Simulation summary

Q: What does PBE give for copper gallium disulfide [No. 156]?
A: The density of states within about 0.2 eV of the Fermi level is 0.110 states/eV per atom.

Q: What does PBE give for NbPtSe2Te2 [No. 6] (remark: doubtful: it includes the strain energy of another functional's geometry)?
A: The energy of formation is -0.4 eV per atom.

Task: estimate the LDA result for Mg2CdZnO4 [No. 99].
Answer: density of states within about 0.2 eV of the Fermi level 0.039 states/eV per atom

Task: estimate the PBE result for Y3Mn6Pb5 [No. 71].
Answer: calculated gap between filled and empty bands at the mesh's k-points, which can be wider than the band gap (0 if under 0.1 eV) 0.00 eV